DFT results

At the DFT (PBEsol) level, a neutral H interstitial in WC-type NbN ((0001) biaxial strain ε = -0.8%, 36-atom cell, N-rich limit) (remark: doubtful: it includes the strain energy of another functional's geometry) shows an E_form of 0.8 eV.
At the WC level, a neutral H interstitial in Cu (Fm-3m) (27-atom cell, from the pure elements) (remark: doubtful: it includes the strain energy of another functional's geometry) shows an E_form of 0.4 eV.
According to DFT (PBE), a neutral Zn vacancy defect (site 3 of 3) in MgZn3O4 (Pm) (32-atom simulation cell, with respect to the elemental phases) has an E_form of 5.6 eV.
At the DFT (PBE) level, a neutral Li interstitial in alpha-PbO (P4/nmm) (32-atom cell, Pb-rich) (remark: doubtful: it includes the strain energy of another functional's geometry) shows an E_form of 0.3 eV.
At the MACE-MPA-0 (machine-learned potential) level, a neutral Ge vacancy defect (site 1 of 2) in Ge2PbC3 (P3m1) (24-atom simulation cell, with respect to the elemental phases) (remark: doubtful: it relaxed to a cell whose proportions differ from the given one's by over 8%) shows an E_form of 0.4 eV.
At the PET-OMat-S (machine-learned potential) level, a neutral Se vacancy defect (next to 3 Mo) in WMoSe2Te2 (P3m1) (24-atom simulation cell, with respect to the elemental phases) (remark: doubtful: it includes the strain energy of another functional's geometry) shows an E_form of 3.1 eV.
At the vdW-DF-cx level, a neutral Ge antisite on the C site in Ge2CO2 (I-4m2) (25-atom simulation cell, with respect to the elemental phases) (remark: doubtful: it includes the strain energy of another functional's geometry) shows an E_form of 2.8 eV.
At the PET-OMat-S (machine-learned potential) level, a neutral In antisite on the Al site in In2GaAlAs4 (Pmm2) (32-atom simulation cell, with respect to the elemental phases) shows an E_form of 0.5 eV.
According to DFT (PBE), a neutral N-on-C antisite in TiHfCN (P4/mmm) (under -1% of biaxial strain in the (001) plane (on the ordered crystal's own axes), 32-atom cell, from the pure elements) (remark: doubtful: it includes the strain energy of another functional's geometry) has an E_form of -1.9 eV.
At the DFT (PBEsol) level, a neutral Zn vacancy defect (site 1 of 2) in 4H-ZnS ((0001) biaxial strain ε = +1.6%, 32-atom cell, Zn-rich limit) shows an E_form of 4.1 eV.
According to PET-OMat-S (machine-learned potential), a neutral Co vacancy defect (next to 3 Co, 6 Ge and 2 Ni) in NiCo2Ge2 (P3m1) (30-atom simulation cell, with respect to the elemental phases) has an E_form of 0.6 eV.
At the DFT (PBE) level, a neutral Sn antisite on the Ge site in SnGe2SiO8 (C2/m) (36-atom simulation cell, with respect to the elemental phases) (remark: doubtful: it includes the strain energy of another functional's geometry) shows an E_form of 1.4 eV.
According to DFT-LDA, a neutral O interstitial in MgGeN2 (P3m1) (36-atom supercell, +2% in-plane biaxial strain, (0001)-oriented in the ordered crystal's frame, pure-element reservoirs) (remark: doubtful: it includes the strain energy of another functional's geometry) has an E_form of -0.9 eV.
According to DFT (PBEsol), a neutral Si vacancy defect (site 1 of 3) in SiSn (Imm2) (Si-rich environment, 30 atoms per supercell) (remark: doubtful) has an E_form of 1.7 eV.
According to PBE+D3(BJ), a neutral S-on-Mo antisite in 2H-MoS2 (P63/mmc) (under +1% of biaxial strain in the (0001) plane, 24-atom cell, S-rich) has an E_form of 2.7 eV.
According to PET-MAD-S 1.6 (machine-learned potential), a neutral C interstitial in WN (P6_3mc) (W-rich environment, 36 atoms per supercell) has an E_form of 1.5 eV.